Simulation summary

Task: estimate the DFT (PBEsol) result for InBiSe2 (space group P4/mmm) (remark: doubtful).
Answer: electronic density of states near the Fermi level (within about 0.2 eV) 0.432 states/eV per atom and average v_F 4.955 10⁵ m/s

Task: estimate the DFT (PBEsol) result for B1 InAs (at 2 GPa).
Answer: electronic density of states near the Fermi level (within about 0.2 eV) 0.548 states/eV per atom and average v_F 8.619 10⁵ m/s

Q: What does r2SCAN meta-GGA give for SrPd5 (space group F-43m)?
A: The electronic density of states near the Fermi level (within about 0.2 eV) is 0.754 states/eV per atom, the Voigt–Reuss–Hill shear modulus is 32.73 GPa, the E_Hill is 89.86 GPa, the single-crystal elastic constant C11 is 155.2 GPa, the single-crystal elastic constant C12 is 98.93 GPa and the single-crystal elastic constant C44 is 36.20 GPa.

Task: estimate the r2SCAN meta-GGA result for ordered Sn0.375Ge0.25Si0.375 (space group P3m1).
Answer: electronic density of states near the Fermi level (within about 0.2 eV) 0.147 states/eV per atom

Q: What does DFT (PBEsol) give for Au2In2Sb (space group P-3m1) (+1% biaxial strain in the (0001) plane) (remark: doubtful)?
A: The electronic density of states near the Fermi level (within about 0.2 eV) is 0.406 states/eV per atom.

Q: What does vdW-DF2 give for FeCo2Ga3 (space group P4/mmm) (remark: doubtful: the cell isn't fully relaxed)?
A: The electronic density of states near the Fermi level (within about 0.2 eV) is 0.827 states/eV per atom, the spin polarization near E_F is -45.84 % and the largest on-site spin moment is 1.434 Bohr magnetons.

Task: estimate the DFT-LDA result for Y5Cu4Al (space group P4/mmm) (on the lattice of Sc5Cu4Al).
Answer: electronic density of states near the Fermi level (within about 0.2 eV) 0.561 states/eV per atom

Q: What does DFT (PBEsol) give for Pt2CuAl4 (space group C2/m)?
A: The electronic density of states near the Fermi level (within about 0.2 eV) is 0.303 states/eV per atom, the Voigt–Reuss–Hill shear modulus is 48.22 GPa, the E_Hill is 129.8 GPa, the ν (Hill average) is 0.346, the longitudinal wave speed c_L in a polycrystal is 4.701 km s⁻¹ and the transverse elastic wave velocity in the polycrystal is 2.280 km s⁻¹.

Q: What does r2SCAN meta-GGA give for CoIr3 (space group Pm-3m)?
A: The electronic density of states near the Fermi level (within about 0.2 eV) is 1.373 states/eV per atom, the average v_F is 4.125 10⁵ m/s, the Voigt–Reuss–Hill shear modulus is 202.1 GPa, the E_Hill is 508.4 GPa, the single-crystal elastic constant C11 is 560.1 GPa and the single-crystal elastic constant C12 is 245.1 GPa.

Task: estimate the OFR2 result for Mo3Rh4Co (space group Cmm2).
Answer: electronic density of states near the Fermi level (within about 0.2 eV) 1.086 states/eV per atom

Task: estimate the revTPSS result for ScAuGa (space group P-6m2).
Answer: electronic density of states near the Fermi level (within about 0.2 eV) 0.647 states/eV per atom and average v_F 4.618 10⁵ m/s

Q: What does r2SCAN+rVV10 give for MgMnRu4Ga2 (space group P4/mmm) (at 5 GPa)?
A: The electronic density of states near the Fermi level (within about 0.2 eV) is 0.692 states/eV per atom, the spin polarization near E_F is 27.56 % and the largest on-site spin moment is 3.028 Bohr magnetons.

Q: What does MGGAC give for L21 Co2FeGe?
A: The electronic density of states near the Fermi level (within about 0.2 eV) is 0.150 states/eV per atom, the spin polarization near E_F is 99.60 % and the largest on-site spin moment is 3.151 Bohr magnetons.

Task: estimate the N12 result for IrCu3 (space group C2/m).
Answer: electronic density of states near the Fermi level (within about 0.2 eV) 0.681 states/eV per atom and average v_F 3.742 10⁵ m/s

Q: What does r2SCAN+rVV10 give for Ta2CSeTe (space group P3m1)?
A: The electronic density of states near the Fermi level (within about 0.2 eV) is 0.189 states/eV per atom.

Task: estimate the DFT (PBEsol) result for CdMn3Se2Te2 (space group R3m) (at 2 GPa) (remark: not the ground state).
Answer: electronic density of states near the Fermi level (within about 0.2 eV) 0.432 states/eV per atom, spin polarization near E_F -44.59 % and largest on-site spin moment 4.285 Bohr magnetons

Task: estimate the PBEsol+SOC result for MnBSi (space group P21/m).
Answer: electronic density of states near the Fermi level (within about 0.2 eV) 0.202 states/eV per atom

Task: estimate the HSE06 hybrid DFT result for Sn3Se4 (space group C2/m) (-3% biaxial strain in the (001) plane, other dimensions held).
Answer: electronic density of states near the Fermi level (within about 0.2 eV) 0.284 states/eV per atom

Q: What does rVV10 give for FeGe2 (space group I4/mcm)?
A: The electronic density of states near the Fermi level (within about 0.2 eV) is 0.490 states/eV per atom, the spin polarization near E_F is -8.48 %, the largest on-site spin moment is 1.408 Bohr magnetons, the spin-orbit-induced magnetic anisotropy energy (positive for an easy axis) is -0.128 meV atom⁻¹, the magnetocrystalline anisotropy constant K (K > 0 for an easy axis) is -1.379 MJ/m³ and the orbital part of the moment on the most strongly magnetic element is 0.022 Bohr magnetons.
When FeGe2 (I4/mcm) is measured, the ordered moment is 1 μB (for Fe, 4.2 K, approximate).

Q: What does DFT-LDA give for TaW3Ni2 (space group Cmmm)?
A: The electronic density of states near the Fermi level (within about 0.2 eV) is 0.643 states/eV per atom.

Task: estimate the r2SCAN meta-GGA result for Ir2Co7Ni (space group P3m1) (at 20 GPa).
Answer: electronic density of states near the Fermi level (within about 0.2 eV) 0.754 states/eV per atom, spin polarization near E_F -34.13 % and largest on-site spin moment 1.932 Bohr magnetons

Q: What does r2SCAN+SOC give for Zr3Ir2RhAl3 (space group P-62m)?
A: The electronic density of states near the Fermi level (within about 0.2 eV) is 0.503 states/eV per atom.

Q: What does DFT (PBEsol) give for Ge6Si3C (space group R3m)?
A: The electronic density of states near the Fermi level (within about 0.2 eV) is 0.058 states/eV per atom.

Task: estimate the r2SCAN meta-GGA result for ZrMoCN (space group R3m).
Answer: electronic density of states near the Fermi level (within about 0.2 eV) 0.369 states/eV per atom and average v_F 5.019 10⁵ m/s

Q: What does DFT (PBEsol) give for Au2InBi2 (space group P63/mmc) (at 6 GPa)?
A: The electronic density of states near the Fermi level (within about 0.2 eV) is 0.324 states/eV per atom.

Task: estimate the WC result for HfTa2Fe3 (space group P4/mmm).
Answer: electronic density of states near the Fermi level (within about 0.2 eV) 0.750 states/eV per atom, spin polarization near E_F 67.95 % and largest on-site spin moment 1.002 Bohr magnetons

Task: estimate the r2SCAN meta-GGA result for Ta2MoMn (space group Fm-3m).
Answer: electronic density of states near the Fermi level (within about 0.2 eV) 0.712 states/eV per atom, average v_F 4.479 10⁵ m/s, Voigt–Reuss–Hill shear modulus 102.2 GPa, E_Hill 268.8 GPa, single-crystal elastic constant C11 434.8 GPa and single-crystal elastic constant C12 146.0 GPa

Task: estimate the HISS result for Mn3Si (space group P63/mmc) (remark: not the ground state).
Answer: electronic density of states near the Fermi level (within about 0.2 eV) 0.328 states/eV per atom, spin polarization near E_F -11.52 % and largest on-site spin moment 3.489 Bohr magnetons
When Mn3Si (D0_3, Fm-3m) is measured, the ordered moment is 1.72 μB (for Mn, 4.2 K, C site).

Task: estimate the DFT-LDA result for Mo3Cr5 (space group P4/mmm).
Answer: electronic density of states near the Fermi level (within about 0.2 eV) 0.692 states/eV per atom

Task: estimate the DFT-LDA result for SrLaRu2Ge2 (space group P4mm) (+6.75% shear strain between [100] and [001]).
Answer: electronic density of states near the Fermi level (within about 0.2 eV) 0.719 states/eV per atom, E_strained − E_unstrained 6.963 meV atom⁻¹ and shearing stress 1.519 GPa

Q: What does r2SCAN meta-GGA give for Nb2Ag (space group Fmmm) (on the lattice of Mo2Ag)?
A: The electronic density of states near the Fermi level (within about 0.2 eV) is 0.607 states/eV per atom and the average v_F is 5.038 10⁵ m/s.

Q: What does rSCAN give for PbHgSeTe (space group P4mm) (on the lattice of PbSnSeTe)?
A: The electronic density of states near the Fermi level (within about 0.2 eV) is 0.550 states/eV per atom.